* hexagonal hafnium nickel germanide (HfNiGe) [P6_3mc], (10-10) surface, 10.5 Å film: GGA-PBEsol E_surf 2.4 J m⁻²
* Sc2Cu2In [P4/mbm], (101) surface, 12.3 Å film: r²SCAN (remark: doubtful: the cells may differ in a second way, such as a distortion that only some of them made, so their differences needn't come from the stated change) E_surf 1.5 J m⁻²
* AgCu5 [Amm2], (110) surface, 4.4 Å film: AM05 (remark: doubtful: it includes the strain energy of another functional's geometry) E_surf 1.9 J m⁻²
* tetragonal Li4OBr2(100) slab [I4/mmm], 3.9 Å film: HSE E_surf 0.3 J m⁻²
* trigonal PtSbSe(11-20) slab [P3m1], 11.7 Å film: GGA-PBEsol E_surf 0.9 J m⁻²
* orthorhombic intermetallic DyPtGa(001) slab [Pnma], 3.8 Å film: GGA-PBEsol E_surf 1.3 J m⁻²
* orthorhombic intermetallic TiMo(010) slab [Pmmn], 4.7 Å film: r²SCAN E_surf 2.6 J m⁻²
* rhombohedral intermetallic Ti3Rh4Au(10-10) slab [R-3m], 3.8 Å film: PET-OMAD-S (machine-learned potential) E_surf 2.1 J m⁻²